Formula; Symmetry; Case; Theory; Remark; Result
Ag4Ga4Se3S5; P1; -; AK13; -; CBM effective mass 0.27 m0
YScTe3; P21/m; -; DFT-PBEsol; doubtful: the gap is so narrow that the bands may be inverted; CBM effective mass 0.52 m0
Mo2S8TiV; P3m1; Sc_Mo center (site 1 of 2), 1 in 6; MACE-MPA-0 (machine-learned potential); doubtful: it includes the strain energy of another functional's geometry; ΔE_sub -0.43 eV
CoMn2Sb; F-43m; -; DFT-r2SCAN; doubtful: the run may have ended in a false, metastable or unconverged electronic or spin state; "density of states within about 0.2 eV of the Fermi energy 1.244 states/eV per atom; average vF 2.303 10⁵ m/s; spin polarization ratio near the Fermi energy -53.06 %; largest single-site spin moment (m_max) 3.097 μ_B"
Ta5NbC3Se6; Cm; -; PBEsol+DMFT; -; "largest screened d-shell local moment in the paramagnetic phase 0.079 μ_B; largest equal-time local magnetic moment of any d shell 1.674 μ_B; quasiparticle mass enhancement 1.010"
Cu2GeTi; P4/mmm; -; HISS; -; bulk modulus B 134 GPa
Ge2Ta; P3212; Ni_Ge center, 1 in 18; DFT-r2SCAN; -; "unit-cell edge length a 4.937 Å; unit-cell edge length c 6.769 Å; average distance from the dopant site to its 10 nearest neighbors 2.702 Å; volume change per atom -0.908 %"
ordered ZnS0.125Te0.875; R3m; V_Te^{×} center (site 4 of 7), 48-atom cell; DFT-HSE06; doubtful: the cells may differ in a second way, such as a distortion that only some of them made, so their differences needn't come from the stated change; "theoretical largest eigenvalue gap in the neighborhood of the Fermi level 1.435 eV; theoretical HOMO-LUMO gap 1.435 eV"
ordered Sr0.75Ca0.25Al2; R3m; Ba_Sr center (next to 12 Al, 3 Ca and 1 Sr), 1 in 12; DFT-PBEsol; doubtful; ΔE_sub 0.19 eV
Al6CuRu7; P4/mmm; -; DFT-r2SCAN; -; "unit-cell edge length a 2.976 Å; unit-cell edge length c 20.83 Å"
Al5Ba4CaIn; P-6m2; In_Ca^{×} center, 44-atom cell, from the pure elements; SevenNet-l3i5 (machine-learned potential); -; E_form 0.11 eV
HfS3Te3Zr2; P1; Cl_S center (next to 2 Hf and 1 Zr), 1 in 12; MS1; -; density of states within about 0.4 eV of the Fermi energy 0.237 states/eV per atom